DFT results

| Formula | Symmetry | Method | Result |
|---|---|---|---|
| VRhIr4 | Cmmm | DFT-r2SCAN | mean net atomic charge of V from Bader analysis 1.39 e; mean net atomic charge of Rh from Bader analysis -0.17 e; mean net atomic charge of Ir from Bader analysis -0.30 e |
| Sc6FeSb2 | P-62m | DFT-r2SCAN | 3d orbital population per Sc atom (occupied states) 1.9; centroid of the occupied Sc 3d PDOS (E_F = 0) -1.49 eV; 3d orbital population per Fe atom (occupied states) 6.8; centroid of the occupied Fe 3d PDOS (E_F = 0) -2.43 eV; 5s orbital population per Sb atom (occupied states) 1.6; centroid of the occupied Sb 5s PDOS (E_F = 0) -9.99 eV |